Calculated properties

WPt2Co (Cmcm); SOGGA11; net magnetic moment: 0.09 μB/atom
Co5Cu (P-6m2); DFT (PBEsol); net magnetic moment: 1.29 μB/atom
orthorhombic CaCe3Se4 (Cmmm); PBEsol+SOC; net magnetic moment: 0.34 μB/atom
VC (P63/mmc); DFT-LDA (remark: doubtful); net magnetic moment: 0.00 μB/atom
cubic Gd3GaO (Pm-3m); DFT (PBEsol); net magnetic moment: 4.21 μB/atom
Co3Pt (I4/mmm); DFT (PBEsol); net magnetic moment: 1.36 μB/atom
monoclinic SrCoPdGa (P21/m), 2/2 superlattice; DFT (PBEsol); net magnetic moment: 0.24 μB/atom
orthorhombic Co2Cu2NiAg (Amm2), 1/1 superlattice; r2SCAN meta-GGA (remark: doubtful: it relaxed to a cell whose proportions differ from the given one's by over 8%); net magnetic moment: 0.72 μB/atom
tetragonal MnPd2Pt2Ni3 (I4mm), 1/1 superlattice; r2SCAN meta-GGA; net magnetic moment: 0.96 μB/atom
Heusler MnCo2Sn; DFT-LDA; net magnetic moment: 1.25 μB/atom; vs experiment: saturation moment per atom = 1.27 μB
hexagonal LaCmBr6 (P-6); r2SCAN meta-GGA; net magnetic moment: 0.88 μB/atom
CrMnP2 (Pmn21); DFT (PBEsol); net magnetic moment: 0.32 μB/atom
orthorhombic NbIrCo2 (Ama2); DFT-LDA; net magnetic moment: 0.00 μB/atom
tetragonal Fe4Al3Si (P4/mmm); DFT (PBEsol); net magnetic moment: 0.20 μB/atom
Cs2NiRhS4 (P2/m), 1 + 1 superlattice; r2SCAN+rVV10; net magnetic moment: 0.12 μB/atom
tetragonal NbVFe (P4/mmm), 1/1 superlattice; r2SCAN meta-GGA (remark: doubtful); net magnetic moment: 0.12 μB/atom
rhombohedral K2FeRuO6 (R-3m), 2/2 superlattice; r2SCAN meta-GGA; net magnetic moment: 0.43 μB/atom
trigonal Fe2In (P-3m1); DFT (PBEsol); net magnetic moment: 1.55 μB/atom
tetragonal Mg2Cd2CoCu3 (P4/mmm), 2/2 superlattice; HSEsol (remark: doubtful: differences from other cells or methods may come from unequal k-meshes, smearings or other settings); net magnetic moment: 0.22 μB/atom
tetragonal MgZrCo2Ni2 (P-4m2), 2/2 superlattice; r2SCAN meta-GGA; net magnetic moment: 0.46 μB/atom
tetragonal Fe2CoNi4W (P4/mmm), 1/1 superlattice; TPSS; net magnetic moment: 0.81 μB/atom
orthorhombic MnFeCo6Ga4 (Cmmm), 1/1 superlattice; SCAN+rVV10; net magnetic moment: 0.98 μB/atom
IrNi4 (I4/m); DFT (PBEsol) (remark: doubtful); net magnetic moment: 0.25 μB/atom
Mn2SSe2, ultrathin sheet, 2L, θ = 180°, Se atop Se; SOGGA; net magnetic moment: 1.56 μB/atom